| Formula | Space group | Functional | Result |
|---|---|---|---|
| MgMnCr₂Se₆ | R3 | DFT (r2SCAN) | elastic constant (C15) 0.1 GPa |
| C₇H₁₃O₈N | P1 | r2SCAN+rVV10 | elastic constant (C11) 43.7 GPa; elastic constant (C12) 26.0 GPa; elastic constant (C13) 17.2 GPa; elastic constant (C22) 52.3 GPa; elastic constant (C23) 17.7 GPa; elastic constant (C33) 29.8 GPa |
| Ho₄Sb₃ | I4̄3d | r2SCAN+rVV10 | elastic constant (C11) 139 GPa; elastic constant (C12) 45.4 GPa; elastic constant (C44) 29.8 GPa |
| LaYAu₄ | C2/m | DFT (r2SCAN) | elastic constant (C46) -15.2 GPa |
| C₂₄H₂₈Co₂ | P1̄ | r2SCAN+rVV10 | elastic constant (C44) 4.5 GPa; elastic constant (C55) 11.0 GPa; elastic constant (C66) 5.6 GPa; elastic constant (C14) 0.9 GPa; elastic constant (C15) -2.6 GPa; elastic constant (C16) -0.8 GPa |
| La₂NiAu₃Al₄ | P4̄m2 | DFT (r2SCAN) | elastic constant (C11) 168 GPa; elastic constant (C12) 58.4 GPa; elastic constant (C13) 84.2 GPa; elastic constant (C33) 142 GPa; elastic constant (C44) 27.5 GPa; elastic constant (C66) 29.0 GPa |
| K₄CuAgSb₂ | C2/m | r2SCAN+rVV10 | elastic constant (C46) -0.6 GPa |
| La₅P₄O | I4 | r2SCAN+rVV10 | elastic constant (C11) 150 GPa; elastic constant (C12) 40.8 GPa; elastic constant (C13) 20.2 GPa; elastic constant (C33) 162 GPa; elastic constant (C44) 31.5 GPa; elastic constant (C66) 44.8 GPa |
| C₁₀H₆Br₄Cl₂CoN₂ | P4̄b2 | r2SCAN+rVV10 | elastic constant (C11) 35.6 GPa; elastic constant (C12) 9.7 GPa; elastic constant (C13) 10.0 GPa; elastic constant (C33) 40.6 GPa; elastic constant (C44) 7.7 GPa; elastic constant (C66) 14.7 GPa |
| C₄H₇Al₃FN₂O₁₂P₃ | P1̄ | r2SCAN+rVV10 | elastic constant (C45) 0.6 GPa; elastic constant (C46) -0.2 GPa; elastic constant (C56) 1.6 GPa |
| Cu2Au4Ga | I4/mmm | DFT (r2SCAN) | elastic constant (C11) 154 GPa; elastic constant (C12) 129 GPa; elastic constant (C13) 130 GPa; elastic constant (C33) 134 GPa; elastic constant (C44) 56.6 GPa; elastic constant (C66) 43.8 GPa |
| Mg₂SnSiAs₄ | I4̄ | r2SCAN+rVV10 | elastic constant (C16) -0.8 GPa |